DFT results

compound & space group & method & volume [Å³/atom] \\
\hline
Ru$_{5}$Ta & P$\bar{6}$2m, hexagonal & PBEsol & 14.0 \\
SnNbS$_{2}$Se$_{2}$ & P$\bar{6}$m2, hexagonal & LDA & 20.5 \\
Bi$_{2}$Na$_{5}$Cs & P3m1, trigonal & HSE03 & 37.7 \\
InBiTa2O8 & P-1 & MACE-MPA-0 (machine-learned potential) & 13.2 \\